DFT results

| crystal | case | functional | remark | result |
|---|---|---|---|---|
| Cu solute at the Σ3 (112)[1-10] STGB in fcc Rh | one solute atom per 0.71 nm² | DFT-r2SCAN | not checked against measurements | solute segregation energy at the fracture surface, lowest-energy site of both surfaces, relative to a substitutional site in bulk Rh (negative means attraction to the surface) -0.60 eV |
| an isolated pair of neutral S and Nb atoms | lowest electronic state found, relative to the separate atoms | scalar-relativistic CCSD(T) | not checked against measurements | interaction potential at an internuclear distance of 1.2 Å 45.57 eV; interaction potential at an internuclear distance of 1.3 Å 28.04 eV; interaction potential at an internuclear distance of 1.4 Å 16.17 eV; interaction potential at an internuclear distance of 1.5 Å 8.152 eV; interaction potential at an internuclear distance of 1.6 Å 2.753 eV; interaction potential at an internuclear distance of 1.8 Å -3.104 eV |
| Si(100)-2×1 saturated with one OH and one H per dimer (OH groups aligned on one side of the row) | band of the Si-H stretch of SiH bonded to three Si (4 modes per cell), 1.2 nm² cell | rev-vdW-DF2 | - | intensity-weighted ⟨ν̃_harm⟩ 2077 cm^-1 |
| bare Ru(0001) | tricarbonyl(trimethylenemethane)ruthenium adsorbed on a full inhibitor layer of trimethoxy(propyl)silane (bound by Si(nPr)(OMe)3 → SiC6H15O3* + ½ H2; 1.9 per nm²), 1.57 nm² cell, gas at 10 Pa | transition-state theory on r2SCAN+rVV10 | not checked against measurements; with estimated vibrations | log10 of the equilibrium site occupancy (fraction of sites) by the intact molecule at 250 °C, neglecting reactions -9.2 |
| the gas-phase reaction Al(C2H5)2(dmap) → Al(CH3NCH2CH(CH3)O)(C2H5)2 + CH3 | dmap: 1-dimethylamino-2-propoxide | ωB97M-V//PBE0-D3(BJ) | not checked against measurements | enthalpy change for the reaction at 298 K 328.0 kJ/mol |
| [Ce(OH)3(H2O)4]⁺ = [Ce(OH)4(H2O)2] + H2O + H⁺ (aqueous) | - | ωB97M-V/C-PCM//B3LYP-D4 with no outer waters and a literature proton hydration energy | the same calculation in ωB97M-V/SMD missed its lab check | dissociation constant (pKa, 25 °C) 3.5 |
| HfF4(100) | reaction Hf(PMe3)2* + 4 F* → Hf vacancy + HfF4(PMe3)2(g) at a top Hf atom (originally bonded to 6 F), 1.52 nm² cell | HSE06-D3(BJ)//r2SCAN+rVV10 | not checked against measurements; a state may be metastable | desorption energy (E_des) of the etch product 3.64 eV |
| dual cation-doped m-ZrO2 (P21/c) with Y on 6.25% and Si on 3.12% of cation sites and charge-compensating vacancies on 1.56% of O sites | stress-free, one quasi-random Zr29Y2SiO63 cell | DFT-r2SCAN | not checked against measurements | shortest pseudocubic lattice parameter 5.179 Å; middle pseudocubic lattice parameter 5.206 Å; largest pseudocubic lattice parameter 5.372 Å |
| a rearranged form of amorphous HfO2 with F, after adsorbing 5.0 HF per nm² | 1.20 nm² cell | r2SCAN+rVV10 | a rebuilt layer, which a real surface needn't reach; from a provisional projection; one patch of a glass that a learned potential made | ⟨ICOHP⟩ before modification (intact back bonds to F and O, surface Hf receiving 1 added F) -4.99 eV; modified-surface average ICOHP of uncleaved back bonds to fluorine and oxygen, for surface hafnium bound to 1 of the introduced fluorine atoms -4.72 eV |
| α-cristobalite SiO2(101) with 4.9 single silanols per nm² | band of the antisymmetric deformation of SiH3 bonded to O (2 modes per cell) at the reacting site after the step Hf-O-H* + SiH3(NiPr2) → Hf-O-SiH3* + HNiPr2 (earlier: HfCl4 binds at O-H and loses Cl as HCl, then H2O replaces the grafted group's Cl with OH, releasing HCl (three times)), 1.6 nm² cell | rev-vdW-DF2 | such values missed their lab check in r2SCAN+rVV10; the product may have lower forms | intensity-weighted ⟨ν̃_harm⟩ 928 cm^-1 |
| amorphous InGaZnO4 (cooled at 3 K/ps) | In atom (neighbours O at 2.16, 2.20, 2.22, 2.23, 2.39 and 2.42 Å; nearest metal Ga at 3.15 Å; 2.05 Å from the defect) at an O vacancy (charge +1; the missing O was bonded to 1 In, 1 Ga and 1 Zn; nearest metals Ga at 1.9 Å, In at 2.1 Å, Zn at 2.2 Å, Ga at 3.6 Å and Ga at 3.7 Å) | HSE06 on r2SCAN geometries | not checked against measurements; a learned potential made the glass; this method's Ga and In couplings were 30 to 70% too small in two measured radicals; the isotropic part lacks core polarization; this form is never the stable one in HSE06 | a_iso(¹¹⁵In) 282 MHz; smallest-magnitude principal value of the ¹¹⁵In hyperfine tensor 270 MHz; ¹¹⁵In hyperfine coupling tensor principal component (intermediate in magnitude) 270 MHz; ¹¹⁵In hyperfine interaction along the principal axis of strongest coupling 305 MHz |
| gas-phase dissociative electron attachment e⁻ + InMe2(iPr) → InMe(iPr)⁻ + CH3 | - | PBE0-D3(BJ)//ωB97X-D3(BJ) | not checked against measurements | minimum energy thermochemically required for the reaction at 0 K 1.36 eV |